Calculated properties

Crystal; System; Method; Remark; Reactive adsorption energy from the gas (negative if exothermic) [eV]
RuCp2 adsorbed on bare diamond(100), with symmetric dimers (2×1); coverage 0.99 per nm², reacted: split into RuC10H8 (on C) and 2 × H (on C), 2 C-H bonds opened; rev-vdW-DF2//r²SCAN+rVV10; "the same calculation in r2SCAN+rVV10 missed its lab check; other products may be lower"; -6.44
MeOH adsorbed on bare amorphous Al2O3; coverage 0.90 per nm², reacted: split into CH3O (on Al) and H (on O), 1 O-H bond opened; r²SCAN+rVV10; "not checked against measurements; one small patch, and a learned potential made the glass; other products may be lower"; -2.21
HBr over fluorinated m-ZrO2(001) (7.5 F_br per nm²); coverage 0.93 per nm², reacted: split into Br (on Zr) and H (on O), 1 Br-H bond opened; RPBE-D3//r²SCAN+rVV10; "not checked against measurements; other products may be lower"; -0.96
RuO4 adsorbed on bare GaN(10-10); coverage 1.01 per nm², reacted: split into RuO3 (on Ga and N) and O (on Ga), 1 Ru-O bond opened; RPBE-D3//r²SCAN+rVV10; "not checked against measurements; other products may be lower"; -1.60